Calculated properties

Within optB86b-vdW on r²SCAN geometries, Rh migration by the vacancy mechanism in TiSi (Pnma) (on Si's site, paired with a vacancy of Si, axes b < c < a, rich limits set by the pure elements or spontaneous vacancies, ignoring other compounds) (remark: the same calculation in r2SCAN missed its lab check; an upper bound; diffusion in real samples may be far faster) is found to have an activation energy of diffusion with equilibrium vacancies (Ti-rich) of 3.09 eV and an activation energy of diffusion with equilibrium vacancies (Si-rich) of 4.64 eV.
Within PBEsol on r²SCAN geometries, vanadium diffusing by the vacancy mechanism in Ta2C (#164) (at a Ta lattice site with a paired Ta vacancy, rich limits bounded by the pure elements or by spontaneously forming vacancies, no competing compounds included) (remark: the same calculation in r2SCAN missed its lab check; diffusion in real samples may be far faster) is found to have an activation energy of diffusion with equilibrium vacancies (Ta-rich) of 8.84 eV and an activation energy of diffusion with equilibrium vacancies (C-rich) of 7.84 eV.
Ru diffusing by the vacancy mechanism in Ni2Si (#62) (Ni-site species + V_Ni pair, cell setting b < a < c, chemical-potential range cut off by elemental precipitation or spontaneous vacancies, stability against other compounds not imposed) was studied in optB86b-vdW on r²SCAN geometries (remark: the same calculation in r2SCAN missed its lab check; diffusion in real samples may be far faster), where its activation energy of diffusion with equilibrium vacancies (Ni-rich) equals 2.50 eV and its activation energy of diffusion with equilibrium vacancies (Si-rich) equals 1.69 eV.
Ca diffusing by the vacancy mechanism in W2C (#162) (at a W lattice site with a paired W vacancy, rich limits bounded by the pure elements or by spontaneously forming vacancies, no competing compounds included) was studied in PBEsol on r²SCAN geometries (remark: the same calculation in r2SCAN missed its lab check; diffusion in real samples may be far faster), where its activation energy of diffusion with equilibrium vacancies (W-rich) equals 4.99 eV and its activation energy of diffusion with equilibrium vacancies (C-rich) equals 4.89 eV.